HSE run on (11-20) GaAlNP surface (P3m1), 3.5 Å film finished: electron affinity (EA) = 2.75 eV
HSE06@PBE run on PbBr2 (P3m1), isolated sheet, 2 layers finished: electron affinity (EA) = 4.02 eV
rev-vdW-DF2 run on GeTe (Ibam), isolated sheet, 1 layer finished: electron affinity (EA) = 4.75 eV; vs measured: GeTe (R3m): electron affinity = 4.2 eV (2e+20 carriers per cm³, from Al-Al2O3-GeTe junction, tunnelling)
DFT-LDA run on (11-20) GaAlN2 surface (P3m1), 9.5 Å film finished: electron affinity (EA) = 3.95 eV